Computed values

r²SCAN+rVV10 run on α-cristobalite SiO2(101) slab bearing 4.9 single silanols (≡Si-OH) per square nanometer of surface, band of the torsion of OH bonded to Si (mixed with the bend of OH bonded to Hf; the higher in wavenumber of 2 such; one mode per cell) at the reacting site before the step O-Hf(C5H5)(OH)2* + H2O → O-Hf(OH)3* + CpH (earlier: HfCp(NMe2)3 binds at O-H and loses NMe2 as HNMe2, then H2O replaces the grafted group's NMe2 with OH, releasing HNMe2 (twice)), cell area 1.6 nm² finished: share of the named motion in the band = 63 %